## CaMg<sub>2</sub>P<sub>2</sub>O<sub>8</sub> in P-3
hybrid DFT (HSE06) results
cell volume per atom: 13.5 A^3/atom

## Na2PdS2 in Immm
PET-OMat-S+D3(BJ) (machine-learned potential) results
cell volume per atom: 19.0 A^3/atom

## Li<sub>2</sub>Ga<sub>2</sub>Se<sub>3</sub>Te in C2
DFT (r2SCAN) results
cell volume per atom: 24.9 A^3/atom

## ZrNiSi4 in R-3m
DFT (r2SCAN) results
cell volume per atom: 15.6 A^3/atom

## HfOTe in P4/nmm
MS0 results
cell volume per atom: 20.4 A^3/atom

## MgHgSn2As4 in I-4
vdW-DF3-opt2 results
cell volume per atom: 28.6 A^3/atom

## SrRuP in P4/nmm
optB88-vdW results
cell volume per atom: 24.3 A^3/atom

## In<sub>2</sub>Al<sub>2</sub>NP<sub>3</sub> in Amm2, under biaxial strain of -4.5% in the (001) plane
DFT-PBEsol results
cell volume per atom: 19.1 A^3/atom